Simulation summary

TiCuZn in P-62m; r2SCAN meta-GGA; energy of formation -0.19 eV per atom